First-principles data

We ran r2SCAN+DMFT on the frontier bands at 600 K on K3BaNb4O12 (potassium barium niobium oxide) (space group No. 229) (bands: r2scan, kelvin: 600) and found that its instantaneous local magnetic moment along one axis from DMFT on the frontier bands is 0.50 μB. When Ba2Sr5Ta4V2O21 (space group R32) (bands: r2scan, kelvin: 600) is calculated with r2SCAN+DMFT on the frontier bands at 600 K, the instantaneous local magnetic moment along one axis from DMFT on the frontier bands is 1.01 μB. We ran r2SCAN+DMFT on the frontier bands at 600 K on Mg4VO5 (magnesium vanadium oxide) (space group No. 166) (bands: r2scan, kelvin: 600) and found that its instantaneous local magnetic moment along one axis from DMFT on the frontier bands is 2.97 μB.